First-principles data

Formula; Symmetry; Case; Functional; Remark; Result
reaction Sc(acac)3* → Sc(acac)2* + acac* on Sc/Si-terminated ScSi(010) (axes c < a < b); -; acac: acetylacetonate; optB88-vdW//rev-vdW-DF2; "this method puts whole depositions too far uphill; the program warned about an electronic state"; ΔE_rxn (species adsorbed separately) -0.78 eV
intermediate of the gas-phase ligand exchange NbF5 + Al(N(CH3)2)3 → Nb(N(CH3)2)F4 + Al(N(CH3)2)2F; -; singlet, both breaking and forming bonds present; PBE0-D3(BJ)//ωB97X-D3(BJ); not checked against measurements; enthalpy minus the summed enthalpies of the isolated reactants, all at 298 K -168.4 kJ/mol
dissociation of adsorbed cyclo[CH(O)CHCHCHCH] into cyclo[CCH(O)CHCHCH]* and H* on Ru(10-15); -; -; rev-vdW-DF2; this method missed its lab check; ETS − EIS, with the adsorbed reactant as initial state 0.52 eV
deprotonation of aqueous C2H3O3⁻ to give C2H2O3²⁻ and H⁺; -; ligand, in any protonation state: glycolate; ωB97M-V/C-PCM//B3LYP-D4 with no outer waters and a literature proton hydration energy; the same calculation in ωB97M-V/SMD missed its lab check; acid dissociation exponent at 25 °C 32.9
diamond(100)-(2×1), with one H on each dimer atom; -; -; HSE06//r2SCAN+rVV10; a thin slab's edges, which may be those of its other face; VBM vs. vacuum -4.87 eV
amorphous indium gallium zinc oxide with an atomic ratio of In:Ga:Zn = 1:1:2; -; "Zn atom (neighbours O at 1.90, 2.03 and 2.03 Å; H at 1.68 Å; nearest metal In at 2.84 Å; 1.68 Å from the defect) at interstitial H (charge -1; as H on metal; nearest metals Zn at 1.7 Å, In at 2.0 Å, Zn at 2.5 Å, Ga at 3.1 Å and Zn at 3.1 Å)"; r²SCAN; "such values missed their lab check; a learned potential made the glass; usually not the lowest form at this charge"; "C_Q(⁶⁷Zn) -19.7 MHz; ηQ 0.27"
CaSi; Cmcm; off-center O on Si's site; r²SCAN; a host atom left its site as it relaxed; "ΔV_rel, 192-site supercell 4.2 Å3; d_min(defect–Ca) 2.14 Å; off-centre displacement of the O defect atom from its site 1.36 Å; Bader charge of the O defect atom -1.51 e"
methylated amorphous SiO2 (a model of SiOCH), with 2.8 Si-CH3 and 1.4 OH per nm²; -; "reaction C2H3O2* + NH3 → AcOH + NH2* at a full inhibitor layer of acetic acid (bound by AcOH + OH* → C2H3O2* + H2O; 0.7 per nm²), 1.45 nm² cell"; r2SCAN+rVV10; "one patch of a glass that a learned potential made; the slab may have a lower form"; "dTS(H–O) of the bond formed in the reaction 1.18 Å; dTS(N–Si) of the bond formed in the reaction 1.81 Å; N–H separation at the saddle point for the bond that breaks 1.32 Å; O–Si separation at the saddle point for the bond that breaks 2.10 Å; lower bound on the magnitude of the imaginary vibrational frequency at the transition state 540 1/cm; zero-point energy correction to the transition-state energy relative to the separated reactants 0.02 eV"
amorphous Ga2O3; -; "Ga atom (bonded to 4 O; 3.28 Å from the defect) at interstitial H (charge +1; as a hydroxyl; nearest metals Ga at 2.4 Å, Ga at 2.5 Å, Ga at 2.8 Å, Ga at 3.3 Å and Ga at 3.3 Å)"; LAK on r2SCAN geometries; "such values missed their lab check; a learned potential made the glass; includes a lasting rearrangement of the glass; the sign means little, as η is near 1"; quadrupole interaction constant C_Q of the ⁷¹Ga nucleus 27.9 MHz
BN; F-43m; interstitial C; r2SCAN with HSE06 band edges; a lower state may be missing; "zero-phonon line for electron capture in charge state +1 3.15 eV; Franck–Condon relaxation energy on electron trapping by the +1 charge state 0.59 eV; ⟨ħω⟩ (e⁻ capture, initial q = +1) 140 meV; lower bound on the electron–phonon coupling strength (Huang–Rhys S) for electron capture at defect charge +1 4.2; classical CC-diagram barrier to nonradiative electron trapping by a defect of charge +1 2.77 eV; emission linewidth at 300 K for electron capture by the +1 charge state 0.68 eV"
NiCl2(10-14) with a single NiCl2 unit added; -; reaction Ni(PMe3)* + PMe3(g) → Ni(PMe3)2* at the added Ni atom (originally bonded to 4 Cl), lateral cell area of 1.44 nm²; rev-vdW-DF2//r2SCAN+rVV10; "not checked against measurements; another spin state is close in energy"; energy of reaction for ligand uptake -1.86 eV
amorphous In-Ga-O with In:Ga = 1:5; -; "Ga atom (bonded to 4 O; 3.00 Å from the defect) at an O vacancy holding one H (charge -1; as H on metal; the missing O was bonded to 3 Ga; nearest metals Ga at 1.6 Å, In at 1.8 Å, Ga at 2.1 Å, Ga at 3.1 Å and Ga at 3.4 Å)"; r²SCAN; "not checked against measurements; a learned potential made the glass; metals trap two of the electrons, and in HSE06 such forms are almost never as stable as charge +1; without the cell's charged background, about 0.2 eV higher per unit of positive charge; with the core hole its sign may differ"; "initial-state Ga 1s core-level binding energy shift relative to the Ga average in the defect-free film -0.34 eV; Ga 1s BE shift (initial state only, same atom, defective minus pristine) -0.47 eV"
amorphous indium gallium zinc oxide with an atomic ratio of In:Ga:Zn = 3:1:2; -; "O atom (bonded to 2 In and 2 Zn; 3.82 Å from the defect) at interstitial H (charge +1; as a hydroxyl; nearest metals Zn at 2.3 Å, Zn at 2.4 Å, In at 2.6 Å, In at 2.6 Å and In at 2.8 Å)"; r²SCAN; "not checked against measurements; a learned potential made the glass; without the cell's charged background, about 0.2 eV higher per unit of positive charge; with the core hole its sign may differ"; "initial-state O 1s core-level binding energy shift relative to the O average in the defect-free film 0.60 eV; O 1s BE shift (initial state only, same atom, defective minus pristine) -0.01 eV"
SiH2Cl2 on a free-standing WSe2 monolayer; -; intact molecule, surface coverage 0.66 nm^-2; r2SCAN+rVV10; not checked against measurements; adsorption energy, defined as E(adsorbate/surface) − E(surface) − E(free adsorbate) -0.32 eV
Sc-doped wurtzite AlN with Sc on 16.7% of cation sites; -; (0001) film, +2% biaxial strain, Al40Sc8N48 SQS cell, homogeneous polarization switching via the h-BN-like structure; r²SCAN; -; ferroelectric polarization Ps along c, half of the total reversal 2P_s 112.4 μC cm⁻²
amorphous indium gallium zinc oxide with an atomic ratio of In:Ga:Zn = 2:1:1; -; "In atom (bonded to 5 O; 3.54 Å from the defect) at an O vacancy holding two H (charge 0; as two H on metals; the missing O was bonded to 4 In; nearest metals In at 1.9 Å, In at 2.4 Å, In at 2.6 Å, In at 3.5 Å and In at 3.6 Å)"; LAK on r2SCAN geometries; "such values missed their lab check, which had only other elements; a learned potential made the glass; includes a lasting rearrangement of the glass"; C_Q(¹¹⁵In) -237 MHz
GaN (P63mc) with Se on 2.78% of the N sites (1.2×10²¹ cm⁻³); -; periodic array of neutral dopants, at the undoped r2SCAN lattice, no spin-orbit coupling; r²SCAN; not checked against measurements; impurity scattering potential for electrons (rms matrix element times cell volume) at q = 0.61 Å⁻¹ and 1.21 eV from the conduction band edge 52 eV Å³
amorphous SiO2 layer between (0001)-oriented ruthenium electrodes with an added O coverage of 1.1 nm⁻²; -; heterointerface 2; r²SCAN; "one small model of the interface; the same calculation in HSE06 failed its lab check on electron barriers"; hole barrier Φh (EF to oxide VBM) 3.38 eV
amorphous Al2O3 with 7.2 OH per nm²; -; "reaction WF6 → WF5* + F* at a full inhibitor layer of acetic acid (bound by AcOH + OH* → C2H3O2* + H2O; 5.4 per nm²), 1.11 nm² cell"; optB88-vdW//r2SCAN+rVV10; "not checked against measurements; one patch of a glass that a learned potential made; other bonds change too; the reference layer relaxed to a lower form; the slab has a lower form"; reaction energy with the products still adsorbed, referenced to the separated reactants 0.15 eV
an extra F atom in amorphous TiSi; -; mean over cells, most stable site half filled in equilibrium with ideal F2 gas; r²SCAN; "not checked against measurements; a site's energy may be too low, if the glass itself settled; a most stable site has a host atom moved to another place, and a lower one may have been missed; a learned potential made the glass"; "lg(p_gas/bar) at 25 °C -102.5; lg(p_gas/bar) at 100 °C -80.1; lg(p_gas/bar) at 400 °C -40.6"
amorphous indium gallium zinc oxide with an atomic ratio of In:Ga:Zn = 1:1:4; -; "O atom (neighbours Ga at 1.89 Å (which has 4 O), Zn at 1.96 Å (4 O), Zn at 2.04 Å (4 O), Zn at 2.09 Å (5 O); 2.46 Å from the defect) at an O vacancy (charge +2; the missing O was bonded to 1 In and 3 Zn; nearest metals Zn at 2.0 Å, Zn at 2.3 Å, In at 2.4 Å, Zn at 2.6 Å and Zn at 3.3 Å)"; r²SCAN; "such values missed their lab check; a learned potential made the glass; the sign means little, as η is near 1"; "oxygen-17 quadrupolar coupling C_Q -2.95 MHz; ηQ 0.86"
the aqueous cleavage of the Ga-O bond of Ga(OH)2(H2O)-OGa(OH)2(H2O) (a cluster model of Ga2O3) by two HF; -; 3 further explicit waters, etchant at 1 mol/L, its parts already together, a path on which the metal first binds the new group; LC-ωPBE-D3(BJ)/SMD//B3LYP-D4; "this method missed its lab check; includes the metal's uptake of water; the metal may hold too few waters; forms with a further bridge, which can be much lower, were left out"; "relative Gibbs energy of the pre-reactive complex (25 °C, separated reactants as zero) -11.5 kJ/mol; Gibbs free energy of the first transition state (Ga-F bond formation) relative to the separated reactants at 25 °C 5.2 kJ/mol; relative Gibbs energy of intermediate 1 (bond intact, new group other than H2O on the metal center, 25 °C, separated reactants = 0) -30.8 kJ/mol; ΔG‡(TS2) with respect to the separated reactants for Ga–F bond formation at 25 °C 0.9 kJ/mol; G_rel of intermediate 2 after coordination of a new non-water ligand to the metal and before bond cleavage (25 °C, reference: separated reactants) -58.1 kJ/mol; Gibbs energy ΔG of the Ga–O bond-breaking transition state TS3 at 25 °C referenced to infinitely separated reactants -10.3 kJ/mol"
MgAu2Ga; P6_3/mmc; relaxed using the r2SCAN functional; LAK + Boltzmann transport with a constant mean free path; "the same calculation in r2SCAN missed its lab check; so anisotropic that a polycrystal's value can lie far from the mean"; "low-field ordinary Hall constant at 295 K for a field applied along the a direction (positive if hole-like) 4.33 ×10⁻¹⁰ m³/C; ordinary weak-field Hall coefficient at 295 K with the field along the c axis (negative for electron-like carriers) 1.11 ×10⁻¹⁰ m³/C; ordinary Hall coefficient R0 in the weak-field limit at 295 K, averaged over directions (negative for electron-like carriers) 3.26 ×10⁻¹⁰ m³/C"
TMSCl adsorbed on the clean Al(111) surface; -; intact molecule, surface coverage 0.91 nm^-2; vdW-DF2; the same calculation in r2SCAN+rVV10 missed its lab check; adsorption energy, defined as E(adsorbate/surface) − E(surface) − E(free adsorbate) -0.38 eV